Simulation summary

formula & case & method & remark & BDE(0 K) [eV] \\
\hline
the gas-phase dissociation NiCl2(tmeda) → NiCl(tmeda) + Cl & tmeda: tetramethylethylenediamine & ωB97M-V//ωB97X-D3(BJ) & not checked against measurements & 3.70 \\
the gas-phase dissociation BMe3(PMe3) → BMe2(PMe3) + CH3 & - & B2GP-PLYP-D3(BJ)//ωB97X-D3(BJ) & not checked against measurements & 3.55 \\
gas-phase dissociation Cu(hfac)2 → Cu(hfac) + hfac & hfac: hexafluoroacetylacetonato & PBE0-D3(BJ)//ωB97X-D3(BJ) & not checked against measurements & 3.32 \\
W(CO)$_5$(py) → W(CO)$_5$ + py in the gas phase & py: pyridine & B2GP-PLYP-D3(BJ)//ωB97X-D3(BJ) & not checked against measurements & 1.84 \\
gas-phase dissociation SbH(NEtMe)2 → SbH(NEtMe) + NEtMe & - & ωB97M-V//ωB97X-D3(BJ) & not checked against measurements & 2.12 \\
the gas-phase dissociation Co(CO)(NO)(py) → Co(CO)(py) + NO & py: pyridine & PBE0-D3(BJ)//ωB97X-D3(BJ) & not checked against measurements & 1.81 \\
the gas-phase dissociation Cr(CO)4(NH3) → Cr(CO)4 + NH3 & - & r2SCAN-D4//ωB97X-D3(BJ) & not checked against measurements & 1.43 \\
gas-phase dissociation AlMe2(iPr-amd) → AlMe2 + iPr-amd & iPr-amd: N,N'-diisopropylacetamidinato & B2GP-PLYP-D3(BJ)//ωB97X-D3(BJ) & not checked against measurements & 5.36 \\